{"compound": "CsCl-type RhAl(110) with 8.0 C atoms/nm², randomly deposited and annealed", "system": "averaged over 2 configurations, surface cell area 100 Å²", "method": "r²SCAN", "remark": "not checked against measurements; a wider cell would probably scatter more", "fraction of reflected electrons with conserved in-plane wavevector": 0.50, "interband reflection fraction for electrons": 0.34}
{"compound": "gas-phase reaction SeMe(OiPr) → SeMe + OiPr", "method": "a collision-limit estimate on r2SCAN-D4//PBE0-D3(BJ)", "remark": "not checked against measurements", "common logarithm of an upper bound on the high-pressure-limit rate constant in s⁻¹ at 200 °C": -4.7, "common logarithm of an upper bound on the high-pressure-limit rate constant in s⁻¹ at 300 °C": -0.6, "common logarithm of an upper bound on the high-pressure-limit rate constant in s⁻¹ at 400 °C": 2.3}
{"compound": "amorphous HfO2 surface with an OH density of 6.7 nm⁻²", "system": "H2O adsorbed on a full inhibitor layer of (diethylamino)trimethylsilane (bound by SiMe3(NEt2) + H* → SiC3H9* + C4H11N; 2.5 per nm²), in-plane cell area 1.19 nm²", "method": "r2SCAN+rVV10", "remark": "one patch of a glass that a learned potential made", "nearest-neighbor distance from the molecule's H to surface O [angstrom]": 1.68, "nearest-neighbor distance from the molecule's O to surface H [angstrom]": 1.98, "largest O-H bond stretch on adsorption [%]": 4, "q_Bader of the adsorbed molecule [e]": -0.02}
{"compound": "the aqueous equilibrium [SiO(OH)3]⁻ + C2H5NO2 ⇌ [Si(C2H3NO2)(OH)3]⁻ + H2O", "system": "ligand, in any protonation state: acetohydroxamate", "method": "PBE0-D3(BJ)/SMD//B3LYP-D4 with no outer waters", "remark": "not checked against measurements, and ωB97M-V/SMD's mean absolute error on binding constants is 8.1 log units", "logarithmic equilibrium constant log K at 25 °C": 3.3}
{"compound": "(110) face of alpha-PdCl2", "system": "reaction Pd* + 2 Cl* + PMe3(g) → Pd vacancy + PdCl2(PMe3)(g) at a top Pd atom (originally bonded to 4 Cl), 1.55 nm² slab cell", "method": "HSE06-D3(BJ)//r2SCAN+rVV10", "remark": "not checked against measurements", "overall reaction energy, normalised to the number of atoms removed [eV]": 2.32}
{"compound": "one Ta atom on free-standing monolayer h-BN with a 21.8° tilt boundary of pentagons and heptagons, with N-N bonds", "method": "RPBE on r2SCAN+rVV10 geometries", "remark": "the same calculation in r2SCAN+rVV10 missed its lab check", "E_sheet + E_free atom − E_sheet+atom at the most stable site [eV]": 4.64, "ΔETS for atom permeation, referenced to the gas-phase atom [eV]": 0.73, "energy at the most stable site relative to an adatom on the pristine sheet [eV]": -4.54, "ΔETS for passing through the sheet (ref. adatom on pristine sheet) [eV]": 0.83}
{"compound": "IrMo3", "space_group": "Pm-3n", "system": "relaxed using the r2SCAN functional", "method": "r2SCAN+SOC", "remark": "the lattice has imaginary phonons at 295 K in one or more functionals", "ballistic conductance per unit area across the (001) plane [×10¹⁵ S/m²]": 0.609, "ballistic conductance per unit area across the (110) plane [×10¹⁵ S/m²]": 0.677, "ballistic conductance per unit area across the (111) plane [×10¹⁵ S/m²]": 0.719}
{"compound": "2H-WSe2", "space_group": "P63/mmc", "system": "point defect Ce_W", "method": "HSE", "remark": "not checked against measurements", "zero-phonon line (ZPL) for electron capture at q = -1 [eV]": 0.78, "reorganization energy for electron capture by the q = -1 defect [eV]": 0.06, "luminescence band maximum for radiative capture of an electron by the defect with charge -1 [eV]": 0.71, "free-to-bound emission linewidth at 300 K (electron capture in charge state -1) [eV]": 0.13}
{"compound": "bare NiAl(110)", "system": "reaction [C6H6N]* + HfCl4 → Cl* + [C6H6N]HfCl3 at a full inhibitor layer of aniline (bound by aniline → C6H6N* + ½ H2; 4.3 per nm²), less one molecule per cell,, 0.92 nm² cell, gas at 10 Pa", "method": "transition-state theory on optB88-vdW//r2SCAN+rVV10", "remark": "not checked against measurements; from a constrained structure, not a true saddle; with estimated vibrations", "log₁₀ of the net reaction rate per surface site (s⁻¹) at 150 °C, side reactions ignored": 2.2, "log₁₀ of the net reaction rate per surface site (s⁻¹) at 250 °C, side reactions ignored": 2.4, "log₁₀ of the net reaction rate per surface site (s⁻¹) at 350 °C, side reactions ignored": 2.3}
{"compound": "antipolar orthorhombic (Pbca) ZrO2 with La on 12.5% of the cation sites, Ge on 6.25% of the cation sites and compensating vacancies on 3.12% of the O sites", "system": "stress-free, one quasi-random Zr26La4Ge2O62 cell", "method": "r2SCAN+rVV10", "remark": "the antipolar phase is strongly distorted", "effective coordination number of O": 3.0, "average bond distance of O to its bonded neighbors [angstrom]": 2.118}
{"compound": "a shorted capacitor of tetragonal (P4mm) PbTiO3 (001) between Ru-ended RuAl(001) electrodes", "system": "17 cation planes thick, ending in PbO, CsCl-type RuAl strained to fit the film, abrupt single-domain model", "method": "PBEsol with a finer k-mesh on r2SCAN+rVV10 geometries", "remark": "the same calculation in r2SCAN+rVV10 missed its lab check; the electrode is strained by up to 8.0%; includes any change in the interface's bonding", "change in electron Schottky barrier height on polarization reversal (P away from minus toward the electrode) [eV]": -0.15}
{"compound": "β-Si3N4", "space_group": "P63/m", "system": "Sb on Si's site, charge -1, atom: N with 2 Si at 1.62 Å, 1.8 Å from the defect", "method": "HSE06 ΔSCF on r2SCAN geometries", "remark": "such values missed their lab check", "N 1s BE shift referenced to the same crystallographic site in the pristine host [eV]": -3.09, "ΔEB(N 1s) relative to the perfect-crystal N site average [eV]": -3.40}
{"compound": "Si(ads) on Mo5Si3(110) with Si termination", "system": "slab cell with a surface area of 1.01 nm²", "method": "r2SCAN+rVV10//rev-vdW-DF2", "remark": "not checked against measurements; lies above a mixture of thinner and denser layers in rev-vdW-DF2", "integral formation energy per adsorbate at 9.9 nm⁻², SiH4(g)/H2(g) references [eV]": -0.16}
{"compound": "gaseous InEt2", "system": "name: diethylindium", "method": "binary-encounter-Bethe (BEB) theory on Hartree-Fock orbitals with an ωB97M-V threshold", "remark": "not checked against measurements", "peak electron-impact total ionization cross section (TICS) [Å²]": 16.0, "electron energy at the peak of the ionisation cross section [eV]": 71}
{"compound": "silanol-terminated SiO2 (α-cristobalite, (101) face) with 4.9 single ≡Si–OH sites per nm²", "system": "surface O atom (bonded to Si; accepting an H bond from N, accepting an H bond from O; level with the adsorbate-free surface's top heavy atom) beside reacted Zr(NEtMe)4 (turned into C12H34N4Zr (with H2 from the slab, on O)), surface coverage 0.61 nm⁻²", "method": "r2SCAN ΔSCF on r2SCAN+rVV10 geometries", "remark": "its lab check passed, but had no case like this; other products may be lower", "O 1s XPS peak position on a binding-energy scale zeroed at the adsorbate-free surface's vacuum level and calibrated with one measured line [eV]": 535.01, "ΔEB(O 1s) relative to the substrate line [eV]": -2.97, "O 1s BE shift from the substrate line (initial-state part only) [eV]": -2.30, "O 1s core-level shift from the substrate line (final-state part only) [eV]": -0.67}
{"compound": "MoCl5(a) → MoCl4(a) + Cl(a) on the Mo(110) surface with a preadsorbed zinc density of 14.3 atoms/nm²", "system": "slab cell with a surface area of 1.12 nm²", "method": "harmonic transition-state theory on rev-vdW-DF2", "remark": "this method missed its lab check on clean surfaces' barriers; may be too fast, as any rise to the separated fragments isn't counted", "log10(k1/s⁻¹), forward step, T = 200 °C": 11.0, "log10(k1/s⁻¹), forward step, T = 300 °C": 11.3, "log10(k1/s⁻¹), forward step, T = 400 °C": 11.5, "log10 γ at 300 °C, γ = reaction probability per gas-surface collision": 0.0}
{"compound": "free pair of neutral silicon and chlorine atoms", "system": "energies in the center-of-mass system, classical scattering by the repulsive branch of the lowest state identified", "method": "scalar-relativistic LDA", "remark": "not checked against measurements", "diffusion cross-section Q⁽¹⁾ at E = 100 eV [Å²]": 3.12, "diffusion cross-section Q⁽¹⁾ at E = 300 eV [Å²]": 1.66, "diffusion cross-section Q⁽¹⁾ at E = 1000 eV [Å²]": 0.740, "diffusion cross-section Q⁽¹⁾ at E = 3000 eV [Å²]": 0.308}
{"compound": "I_Al defect 4.4 Å beneath the Al/Ir-terminated (110) surface of IrAl", "method": "rev-vdW-DF2", "h_I above the clean-surface top atomic plane [angstrom]": -4.23, "shift of I from its lattice site [angstrom]": 0.16, "d_min(I–Ir) [angstrom]": 2.60, "d_min(I–Al) [angstrom]": 3.03, "AIM atomic charge q_I [e]": 0.50, "Δr_max (host atoms) [angstrom]": 0.22}
{"compound": "gaseous WF5", "system": "name: tungsten pentafluoride", "method": "r2SCAN-D4//ωB97X-D3(BJ)", "remark": "not checked against measurements", "vertical ionisation energy (VIE) [eV]": 9.14, "ionization energy (adiabatic) [eV]": 8.70, "vertical EA [eV]": 1.27, "adiabatic electron affinity EA_ad [eV]": 2.13, "first VDE of the corresponding monoanion [eV]": 2.83}
{"compound": "tetragonal P42/nmc ZrO2 (100) film sandwiched between Mo(110) electrodes under short-circuit conditions", "system": "8 cation planes thick, clamped to the polar phase's lattice, pseudocubic indices, fourfold axis in the plane along the polar phase's long axis, bcc Mo strained to fit the film, abrupt single-domain model, at the wider of its two interfaces", "method": "r2SCAN+rVV10", "remark": "not checked against measurements", "out-of-plane separation Δz between the film's outermost cations and the electrode's terminating plane [angstrom]": 2.66, "out-of-plane buckling of the electrode's atomic layer adjacent to the film [angstrom]": 0.29, "Q_Bader/A of the electrode's nearer half [e/nm²]": 2.14, "average atoms-in-molecules (AIM) charge q(O) of the film's outermost oxygen [e]": -1.26, "max. height of film O above the film's terminating cation layer [angstrom]": 1.29}
{"compound": "AlN", "system": "(O_N + H_i) complex, charge 0, Cs symmetry, local vibrational mode: the 2nd highest of 3", "method": "HSE06 at r2SCAN's lattice", "harmonic vibrational frequency [cm-1]": 1510}
{"compound": "5-atom iridium cluster supported on hydroxylated α-Al2O3(0001) bearing 15.3 bridging OH per square nanometre", "system": "no reaction with the surface", "method": "r2SCAN+rVV10", "remark": "this method missed its lab check; the flat form isn't level", "energy of the heaped or upright form less the flat-lying form [eV]": -1.50}
{"compound": "ZrO2 in the polar orthorhombic Pca2_1 structure with Y replacing 3.12% and Ga replacing 3.12% of the cations, charge-balanced by vacancies on 1.56% of the O sites", "system": "σ = 0, Zr30YGaO63 SQS (one configuration), monodomain, direction 1 = longest axis, direction 3 = +P defined from the fluorite structure", "method": "LDA", "remark": "not checked against measurements", "second-order elastic constant C11 [GPa]": 360, "second-order elastic constant C22 [GPa]": 394, "second-order elastic constant C33 [GPa]": 385, "second-order elastic constant C23 [GPa]": 138, "second-order elastic constant C13 [GPa]": 126, "second-order elastic constant C12 [GPa]": 162}
{"compound": "Y-substituted polar orthorhombic Hf0.5Zr0.5O2 with Y on 6.25% of cation sites and 1.56% of the O sites vacant to compensate it", "system": "(111) thin film under -3% epitaxial strain, equal biaxial, one Hf15Zr15Y2O63 SQS supercell, single-domain, Cartesian 1 along the longest lattice vector of the polar cell, 3 along +P with fluorite as the zero of polarization", "method": "r²SCAN", "remark": "not checked against measurements", "second-order elastic constant C44 [GPa]": 82, "second-order elastic constant C55 [GPa]": 78, "second-order elastic constant C66 [GPa]": 119}
{"compound": "oxygen vacancy in amorphous In–Ga–Zn–O (In:Ga:Zn = 1:1:2)", "system": "sample #4, 162 atoms", "method": "HISS + transition-state theory with r2SCAN prefactors", "remark": "a learned potential made the glass; not checked against measurements; corrected for the glass's own relaxation", "activation energy for defect diffusion (charge +2, 100–400 °C) [eV]": 1.06, "lg(D0 / cm² s⁻¹), charge state +2, Arrhenius fit over 100–400 °C": -2.5}
{"compound": "bare (111) facet of bixbyite-structured In2O3", "system": "reaction InCl3(CO)* + 3 H* (on O) → In vacancy holding 3 H + InCl3(CO)(g) at a top In atom (originally bonded to 5 O), 1.78 nm² slab cell", "method": "HSE06-D3(BJ)//r2SCAN+rVV10", "remark": "not checked against measurements; a state may be metastable; the last uptake includes an O atom's return to its site", "etch product desorption energy [eV]": 2.61}
{"compound": "Cu(111) (clean surface)", "system": "reacted AlH3(NEtMe2) (split into C4H13AlN (on Cu) and H (on Cu)), surface coverage 1.14 nm⁻²", "method": "r2SCAN on r2SCAN+rVV10 geometries", "remark": "other products may be lower", "work function with the adsorbate present [eV]": 3.01}
{"compound": "gas-phase dissociation SiMe3(dmae) → SiMe3 + dmae", "system": "dmae: 2-dimethylaminoethoxo", "method": "ωB97M-V//ωB97X-D3(BJ)", "remark": "not checked against measurements", "bond dissociation energy at 0 K [eV]": 5.10}
{"compound": "NiSi2", "space_group": "Fm-3m", "system": "interstitial H", "method": "RPBE", "remark": "not checked against measurements; the real crystal may never be dilute in its defects", "formation energy relative to the most stable H site in the extreme Ni-rich limit, where a native defect has zero formation energy [eV]": 0.71, "formation energy relative to the most stable H site in the extreme Si-rich limit, where a native defect has zero formation energy [eV]": 0.58, "ΔEf relative to the most stable H site (midpoint chemical potentials) [eV]": 0.38}
{"compound": "an interstitial O2 molecule in amorphous Ga-Zn oxide (Ga:Zn = 1:5)", "system": "Fermi level at the conduction band minimum, against O2 gas", "method": "DD-PBE0", "remark": "a learned potential made the glass; not checked against measurements, and a related check on crystals missed; without dispersion", "site-to-site spread (1σ) in formation energy next to voids for charge state 0 [eV]": 0.33, "site-to-site spread (1σ) in formation energy next to voids for charge state -1 [eV]": 0.41, "site-to-site spread (1σ) in formation energy next to voids for charge state -2 [eV]": 0.37}
{"compound": "amorphous In-Ga-Zn oxide (In:Ga:Zn = 1:2:1)", "system": "In atom (bonded to 6 O; 3.46 Å from the defect) at interstitial H (charge +1; as a hydroxyl; nearest metals Zn at 2.5 Å, Zn at 2.5 Å, Zn at 2.5 Å, Ga at 3.2 Å and Ga at 3.2 Å)", "method": "LAK on r2SCAN geometries", "remark": "such values missed their lab check, which had only other elements; a learned potential made the glass", "indium-115 quadrupolar coupling C_Q [MHz]": -205}
{"compound": "the reaction Pt(CH3)2(cod)(g) + SiH3N(CH3)2(g) → PtSi(s) + CH3NCH2(g) + 5 C2H2(g) + 6 H2(g)", "system": "cod: 1,5-cyclooctadiene", "method": "CCSD(T) with measured sublimation enthalpies and rev-vdW-DF2's formation energy of the solid", "reaction enthalpy ΔH at T = 298 K [eV]": 10.36}